DFT results

| crystal | space group | system | functional | remark | result |
|---|---|---|---|---|---|
| In-Zn-O in the amorphous phase (In:Zn at. ratio 5:1) | - | O atom (bonded to 3 In and 1 Zn; 2.88 Å from the defect) at interstitial H (charge -1; as H on metal; nearest metals Zn at 1.7 Å, In at 2.0 Å, Zn at 2.5 Å, Zn at 3.2 Å and In at 3.3 Å) | r²SCAN | such values missed their lab check; a learned potential made the glass; usually not the lowest form at this charge | ¹⁷O QCC (C_Q) 2.20 MHz; electric-field-gradient (EFG) asymmetry η 0.63 |
| Ga7AlAs8 | F-43m | C on Al's site, an ordered alloy | HSE06 | spin-orbit coupling matters here, and is left out; a charge may not be stable; this method missed its lab check | charge-state transition level (+1/0) referenced to the VBM 1.18 eV; charge-state transition level (+1/0) under the CBM 0.30 eV; charge-state transition level (0/-1) referenced to the VBM 1.30 eV; charge-state transition level (0/-1) under the CBM 0.19 eV |
| RuO4/MgO(100), clean surface | - | molecular adsorption, coverage 0.71 nm⁻² | r2SCAN+rVV10 | not checked against measurements; the gap nearly closes, so it's sensitive to the cell and method | adsorption energy, defined as E(adsorbate/surface) − E(surface) − E(free adsorbate) -1.04 eV |
| diffusion of the pair of substitutional Mg and a vacancy on Al sites along the (112)[1-10] symmetric tilt grain boundary in θ-CuAl2 | - | - | PBEsol | not checked against measurements; the defect's lowest form includes an antisite, and might come apart | energy of the defect at the boundary minus that of the same defect in bulk CuAl2 -0.93 eV |